Formula & Space group & Theory & Result \\
\hline
Ca$_4$Pd$_3$Si & Pmm2 & DFT (r2SCAN) & C11 55.6 GPa; C12 42.1 GPa; C13 35.3 GPa; C22 77.9 GPa; C23 37.7 GPa; C33 72.1 GPa \\
cesium hexafluorobromate(V) (CsBrF$_6$) & R$\bar{3}$ & DFT (r2SCAN) & C11 28.0 GPa; C12 8.6 GPa; C13 4.7 GPa; C33 33.5 GPa; C44 2.4 GPa; C14 0.2 GPa \\
Rb4SeS & P4/mmm & r2SCAN+rVV10 & C11 26.5 GPa; C12 13.8 GPa; C13 12.0 GPa; C33 28.8 GPa; C44 6.2 GPa; C66 8.2 GPa \\
Y$_5$Si$_4$ & P2$_1$/c & DFT (r2SCAN) & C44 46.8 GPa; C55 49.9 GPa; C66 52.8 GPa; C15 -0.5 GPa; C25 0.1 GPa; C35 -21.4 GPa \\